Computed values

| compound | symmetry | case | functional | remark | volume change per S atom relative to the pure host [Å3] |
|---|---|---|---|---|---|
| Ge | Fd-3m | ordered alloy with S on 1 of 16 Ge sites, neutral Ge15S cell of symmetry R3m | r2SCAN | good to about 1 Å³ | 5.8 |